Computed values

Crystal; Space group; System; Theory; Remark; Surface energy [J/m²]; expt.
AgTlTe (010); Pnma, no. 62; 9.9-Å-thick slab; DFT (PBE); -; 0.19; -
SrSnP; P4/nmm; (100) surface, 4.3 Å film; r2SCAN meta-GGA; doubtful: it includes the strain energy of another functional's geometry; 0.73; -
NaCuO2; C2/m; (010) surface, 5.5 Å film; WC; doubtful: it includes the strain energy of another functional's geometry; 2.27; -
Ti2CN; Pmmn; (010) surface, 8.5 Å film; SevenNet-0 (machine-learned potential); -; 1.56; -
W2MoSi6 (100); C2/m, no. 12; 5.9-Å-thick slab; DFT (PBE); doubtful: it includes the strain energy of another functional's geometry; 2.43; -
gamma-MoC; P-6m2; (11-20) surface, 4.4 Å film; r2SCAN meta-GGA; -; 3.59; -
TaNbN2 (100); Amm2, no. 38; 13.3-Å-thick slab; PW91; doubtful: it includes the strain energy of another functional's geometry; 2.97; -
MgFeF4 (010); Cmmm, no. 65; 10.2-Å-thick slab; DFT (PBEsol); -; 0.63; -
Ti3Se4 (0001); P63/m, no. 176; 7.1-Å-thick slab; DFT (PBE); -; 0.73; -
MnP-type IrSi; Pnma; (100) surface, 5.5 Å film; PET-OMAD-S (machine-learned potential); -; 2.69; -
Pt2SiGe; Pmc21; (010) surface, 18.3 Å film; PET-OMAD-S (machine-learned potential); -; 1.87; -
PtPdGeSi (100); Pmn21, no. 31; 7.2-Å-thick slab; r2SCAN meta-GGA; doubtful: it includes the strain energy of another functional's geometry; 1.40; -
zincblende gallium(III) nitride (110); F-43m, no. 216; 6.4-Å-thick slab; DFT (PBE); doubtful: it includes the strain energy of another functional's geometry; 1.81; -
Fe3Ni2 (010); Fmmm, no. 69; 7.6-Å-thick slab; DFT (PBE); -; 2.26; -
ZrPtGe2 (100); Pmn21, no. 31; 6.1-Å-thick slab; DFT (PBEsol); -; 1.34; -
TaMo4 (110); I4/m, no. 87; 9.9-Å-thick slab; PET-OMAD-S (machine-learned potential); -; 3.33; -
α-cristobalite silicon dioxide (001); P41212, no. 92; 12.4-Å-thick slab; r²SCAN+D4; doubtful: it includes the strain energy of another functional's geometry; 2.21; SiO2 (amorphous): mean surface energy = 0.259 J/m² (296 K, heat of solution)
Li2ZnGe (110); F-43m, no. 216; 6.5-Å-thick slab; DFT (PBEsol); -; 0.81; -
In2GaAlN4 (010); Cm, no. 8; 6.7-Å-thick slab; DFT (PBE); -; 1.40; -
WMoSi4 (010); P21/m, no. 11; 6.8-Å-thick slab; DFT (PBE); -; 2.20; -
CoCuGeSi (010); Pmc21, no. 26; 11.5-Å-thick slab; PET-OMat-S (machine-learned potential); -; 1.33; -
D022 VNi3; I4/mmm; (100) surface, 7.0 Å film; MEAM (force field); -; 2.08; -
orthorhombic KO4Cl (001); -; 11.2-Å-thick slab; DFT (PBE); -; 0.10; -
antifluorite dipotassium sulfide (111); -; 17.2-Å-thick slab; CHGNet 0.3.0 (machine-learned potential); -; 0.10; -
rocksalt zirconium mononitride (001); -; 4.6-Å-thick slab; rev-vdW-DF2; doubtful: it includes the strain energy of another functional's geometry; 1.70; -
TiWN (11-20); P3m1, no. 156; 6.0-Å-thick slab; PET-MAD-S 1.6 (machine-learned potential); -; 2.93; -
TiNbRu2 (110); P4/mmm, no. 123; 6.5-Å-thick slab; DFT (PBEsol); -; 2.57; -
TaNbTc2; Fm-3m; (110) surface, 9.0 Å film; LDA (VWN); doubtful: it includes the strain energy of another functional's geometry; 3.22; -
chalcopyrite CdGeP2; I-42d; (110) surface, 8.1 Å film; DFT (PBEsol); -; 0.72; -
zinc-blende GaP; F-43m; (110) surface, 7.7 Å film; RPBE; -; 0.61; surface energy = 1.9 J/m² (zinc-blende, (110) face)
HfTiTaN3 (11-20); P3m1, no. 156; 6.1-Å-thick slab; DFT-LDA; -; 3.03; -
β-silicon nitride (0001); -; 4.4-Å-thick slab; CHGNet 0.3.0+D3(BJ) (machine-learned potential); -; 2.63; Si3N4 (phase not stated): mean surface energy = 1.8 J/m² (clean powder surface)